Calculated properties

Compound	Space group	Case	Functional	CBM depth below vacuum [eV]
Zn3MgS4	Pmn21, No. 31	(100) slab, film 3.8 angstroms in thickness	PBEsol	3.17
α-mercurous molybdate	C2/c, No. 15	atomically thin sheet, 1 ML	r2SCAN+rVV10	4.62
B2O3 (boron oxide)	R-3c, No. 167	atomically thin sheet, number of layers: 2	r2SCAN+rVV10	1.70
CdGeN2	P3m1	(11-20) surface, 4.9 Å film	PBEsol	5.08